At the GGA-PBEsol level, a Sr substitutional on Ca in calcium metagermanate perovskite (Pnma, orthorhombic) (1/8 substitution) shows a substitution energy E_sub of 0.4 eV. According to HSE06 hybrid DFT, a Pb substitutional on Al in potassium silver aluminum fluoride (KAg₂AlF₆) (R3̄, rhombohedral) (1/4 substitution) has a substitution energy E_sub of 7.5 eV. At the r2SCAN meta-GGA level, Ni substituting for Pd in VPd3 (Pm-3m) (1 in 24) (remark: doubtful: the cells may differ in a second way, such as a distortion that only some of them made, so their differences needn't come from the stated change) shows a substitution energy E_sub of 0.1 eV. According to HSE06 hybrid DFT, a Zn substitutional on Au (site 3 of 3) in intermetallic Ca₂Au₄Ga₃Sn (C222, orthorhombic) (1/12 substitution) (remark: doubtful) has a substitution energy E_sub of 0.7 eV. According to r2SCAN meta-GGA, I substituting for S in KNaS (Pnma) (1 in 8) has a substitution energy E_sub of 2.1 eV. According to r2SCAN meta-GGA, an Al substitutional on Co in intermetallic CoPt₃ (Pm3̄m, cubic) (1/8 substitution) (remark: doubtful: it includes the strain energy of another functional's geometry) has a substitution energy E_sub of -2.2 eV. According to DFT-LDA, Sr substituting for K in KHgC2N2I (Cmcm) (1 in 6) (remark: doubtful: it includes the strain energy of another functional's geometry) has a substitution energy E_sub of -0.8 eV. According to optB88-vdW, a Pb substitutional on Hf (6-fold site) in hafnium silicide (Hf₃Si₂) (P4/mbm, tetragonal) (1/18 substitution) (remark: doubtful: it includes the strain energy of another functional's geometry) has a substitution energy E_sub of 3.6 eV. At the GGA-PBEsol level, a Fe substitutional on Hf in cotunnite hafnium oxide (Pnma, orthorhombic) (1/8 substitution) (remark: doubtful: two programs disagree under PBEsol) shows a substitution energy E_sub of 8.2 eV. At the TM level, Ag substituting for Ni in BaNi2Al9 (P6/mmm) (1 in 4) (remark: doubtful: it includes the strain energy of another functional's geometry) shows a substitution energy E_sub of 2.8 eV. According to r2SCAN meta-GGA, an Al substitutional on Fe (next to 4 Fe, 2 Pd and 6 Pt) in intermetallic Fe₅Pt₄Pd (P2/m, monoclinic) (1/20 substitution) (remark: doubtful) has a substitution energy E_sub of -1.7 eV. According to r2SCAN meta-GGA, a Ta substitutional on Zr (site 1 of 2) in Zr₃Ir₂NiZnAl₂ (Cm, monoclinic) (1/9 substitution) has a substitution energy E_sub of 0.9 eV.